zincite (OZn), S dopant on an O site neighboring a Zn vacancy, charge -1, spin 1/2, about Cs symmetry, nucleus: Zn with 4 O at 1.90 to 2.03 Å, 4.14 Å from the atom with the most spin, mean of 2 alike | PBEsol on HSE06 geometries (remark: this charge is never the stable one; the isotropic part lacks core polarization) | isotropic part of the zinc-67 hyperfine coupling: -3.26 MHz | ⁶⁷Zn anisotropic hyperfine constant b (A∥ = a + 2b): -0.62 MHz
beta-Ga2O3 (C2/m), Zn on Ga's site next to interstitial H, charge +1, spin 1/2, on the Ga site with 4 O at a mean 1.84 Å, about C1 symmetry, nucleus: Zn with 4 O at 1.84 to 2.04 Å, part of the defect, 2.01 Å from the atom with the most spin | DD-PBE0 on HSE06 geometries (remark: the isotropic part lacks core polarization) | isotropic part of the zinc-67 hyperfine coupling: -12.6 MHz | ⁶⁷Zn anisotropic hyperfine constant b (A∥ = a + 2b): -1.28 MHz